DFT results

crystal & space group & functional & remark & energy of mixing from CdAlBiTe and CdGaBiTe in the R3m structure [meV/atom] \\
\hline
Bi3GaAl2Cd3Te3 & Cm & r²SCAN+SOC & doubtful: it includes the strain energy of another functional's geometry & 1.378 \\